Calculated properties

When tetragonal ordered Zr0.5Ti0.5Fe in #123 is calculated with r²SCAN, the Bader volume averaged over Zr sites is 14.5 Å^3, the Bader volume averaged over Ti sites is 10.7 Å^3 and the Bader volume averaged over Fe sites is 17.8 Å^3.

When the 121Sb Mössbauer spectrum of orthorhombic Mg14HfSb in #38 is calculated with r²SCAN, the Sb isomer shift relative to InSb is -0.23 mm/s, the quadrupole coupling eQV_zz at the Sb site is 5.95 mm/s, the electric field gradient Vzz at Sb is -13.6 ×10²¹ V/m² and the EFG asymmetry parameter η at the Sb site is 0.67.